DFT results

r²SCAN gives monoclinic Nb5TiC5 (C2/m) a minimum over directions of the phonon-limited resistivity ρ at 300 K (r2SCAN, with SOC correction if any) of 34.01 uOhm cm. r²SCAN predicts that rhombohedral AlZn3Nb2 (R-3m) has a formation energy of -0.32 eV atom⁻¹. PBEsol+DMFT at 600 K with no U on the anions, paramagnetic, from the conductivity under 0.5 eV predicts that orthorhombic V3Mn2O8 (Pca2_1) (double counting: following, bands: pbesol, kelvin: 600, wavelength: 633) (remark: as a metal, which may be false) has a DMFT plasma energy from the partial conductivity sum rule with a cutoff of 0.5 eV of 1.44 eV. r2SCAN+U predicts that SnVO4 (P-421m) has a formation energy of -2.19 eV atom⁻¹. Boltzmann equation in r2SCAN predicts that TaSbO4 (P-1) has a relative coherence contribution to the lattice thermal conductivity at 300 K (BTE, r2SCAN) of 30.81 %, a lattice thermal conductivity anisotropy ratio κ_max/κ_min at 300 K (BTE, r2SCAN) of 1.27, a minimum over directions of the lattice thermal conductivity κl at 300 K from r2SCAN Boltzmann transport of 1.78 W/m-K, an average relative linewidth ⟨Γ/ω⟩ at 300 K from the r2SCAN phonon Boltzmann equation of 4.67 % and an average κL (r2SCAN, 300 K) of 2.04 W/m-K. r2SCANh, of the electrons alone, at long wavelengths predicts that triclinic W2LaLiO8 (P-1) has a birefringence of 0.058 and an index of refraction of 1.935. HSE06, on the structure from r2SCAN+U, of the electrons alone, at long wavelengths gives monoclinic V3NaO7 (C2) an index of refraction of 2.096 and a birefringence of 0.070. G0W0@r2SCAN gives zincblende BP (F-43m) a theoretical minimum direct band gap (G0W0+SOC) of 4.52 eV and a theoretical difference between the direct and fundamental band gaps (G0W0+SOC) of 2.37 eV. r2SCAN, from the optical spectrum predicts that CaCdPb (P-62m) has a Drude plasma frequency of 2.10 eV. Boltzmann equation in r2SCAN, with Se's mass set to 195 predicts that trigonal InPt2Se3 (P-3m1) (temperature: 300, mass of: Se, mass: 195.0) (remark: without scattering by electrons; metallic, and in good metals electrons carry most of the heat; the lattice part leaves out scattering by electrons, so may be too high) has a Tr(κph)/3 at T = 300 K from the phonon Boltzmann equation at the r2SCAN level, with one atomic species assigned a different mass of 1.58 W/m-K, a r2SCAN Boltzmann-transport lattice thermal conductivity κl along the best-conducting direction at 300 K after mass substitution on one element of 2.01 W/m-K, a lattice thermal conductivity along the least conductive direction at 300 K (BTE, r2SCAN, one element's atomic mass modified) of 0.70 W/m-K, a lattice thermal conductivity anisotropy κ_max/κ_min at 300 K with one element's mass changed (BTE, r2SCAN) of 2.86, an isotopically pure average lattice thermal conductivity at 300 K (r2SCAN, BTE, one element's mass changed) of 1.59 W/m-K and a κL along a at 300 K (BTE, r2SCAN, one element's mass modified) of 2.01 W/m-K. r²SCAN predicts that AgInTeS (I212121) has a largest eigenvalue of κ_lat (r2SCAN, phonon BTE, T = 300 K) of 0.73 W/m-K. HSE06 predicts that CdBeTe2 (P-4m2) has a theoretical electronic band gap of 2.35 eV. AMSET without the carriers' screening of phonons (r2SCAN's bands fitted to HSE06's, with spin-orbit coupling) predicts that InGa2Te3 (C2/m) has an electron mobility at 900 K (AMSET) of 24 cm²/(V s), a maximum n-type power factor at 900 K (AMSET) of 17.0 μW/(cm K²), a Seebeck coefficient calculated with AMSET at 900 K and an electron concentration of 10¹⁹ cm⁻³ of -416 uV/K, a maximum n-type thermoelectric figure of merit at 900 K for an assumed κL of 0.89, an AMSET electron mobility along the second-best axis at 900 K of 17 cm²/(V s) and a polar optical phonon scattering rate of electrons in the pure crystal at 900 K of 131.1 per ps. r²SCAN gives the (111) face of tetragonal Ir3NiSi2 (P-4m2) (no spin) a surface energy σ of 2.19 J/m2. r²SCAN predicts that the (21-34) face of rhombohedral CrHo3O6 (R-3) has a surface energy σ of 1.46 J/m2. r2SCAN+rVV10 gives In2O3 (Pnma) a theoretical electronic band gap of 0.91 eV. In experiments on In2O3 (Ia-3), the band gap is 2.8 eV (indirect). Boltzmann equation in r2SCAN+U, with Er's mass set to 141 gives trigonal CrErTeO6 (P-31c) (temperature: 300, mass of: Er, mass: 141.0) a mean fractional linewidth ⟨Γ/ω⟩ at T = 300 K from the phonon BTE (r2SCAN+U, one element assigned a different mass) of 0.77 %, a κC/(κP + κC) at T = 300 K (phonon BTE, r2SCAN+U, mass substitution on one element) of 2.41 %, a proportion of heat-carrying phonon scattering caused by 4-phonon interactions at 300 K (Peierls-Boltzmann equation, r2SCAN with a Hubbard U correction, one element assigned a different mass) of 3.7 % and a Λ50 at 300 K (phonon BTE, r2SCAN+U, mass of one element changed) of 63.2 nm. r²SCAN gives tetragonal V2SnO6 (P4_2/mnm) a largest atomic magnetic moment of 0.83 Bohr magnetons, a volume magnetization μ0M of 0.25 T and an E(lowest non-FM order) − E(FM) of 6 meV per magnetic atom. r2SCAN, for the best-conducting or the mean polarisation gives tetragonal Ga2Fe6C (P4/mmm) (remark: above a zero of ε1 at 0.39 eV that is too damped to count) a ħω_p of the lowest plasmon (most conductive polarisation or polarisation average) of 18.01 eV. r2SCAN with independent particles and r2SCANh's gap, where absorption reaches 1 per μm predicts that monoclinic Tm2Te4O11 (C2/c) (gap: own, wavelength: 589, thickness: 500) (remark: by direct transitions alone, 0.10 eV above the indirect gap) has an optical absorption edge taken at α = 1 μm⁻¹ of 4.68 eV. r²SCAN gives monoclinic VNb2C2 (C2/m) a bulk elastic modulus of 235 GPa. r²SCAN predicts that rhombohedral Co17Y2 (R-3m) has a magnetization M of 1.52 μB per atom. Measurements on it find a saturation moment per atom of 1.42 μB (Th2Zn17 type). HSE06 predicts that β-HgB4O7 has a theoretical min. direct gap of 3.70 eV, a theoretical Eg (with SOC) of 3.54 eV, a crystallographic density Dx of 6.00 g cm⁻³ and a formation energy with respect to competing phases of 65 meV/atom. r2SCAN+rVV10 gives the (100) face of orthorhombic CuK2As (Cmcm) an ionization energy of 1.66 eV.